CrVO3 (R-3), transition: Néel; r2SCAN+U fit to orders, Monte Carlo; antiferromagnetic ordering temperature T_N by total-energy mapping 143 K; vs lab value: CrVO3 (phase not stated): Néel temperature = 163 K (approximate)